Task: estimate the RPBE result for the Ni vacancy on Ni/Si-terminated δ-Ni2Si(011) (unreconstructed, termination with the lowest surface energy) (remark: not checked against measurements; may depend on the cell's size; may not be converged with the cell's size; this ideal face wouldn't be stable in equilibrium).
Answer: effective formation energy (against the bulk, stoichiometric crystal at 300 °C) -0.30 eV

Task: estimate the PBEsol result for the Moᵢ defect in Al₈Mo₃ (No. 12) (β = 101°) (remark: not checked against measurements; its lowest form is Mo on Al's site plus Al interstitial).
Answer: effective formation energy (stoichiometric crystal at 300 °C) 5.31 eV and binding energy (positive if they attract) (Mo on Al's site and Al interstitial) 0.14 eV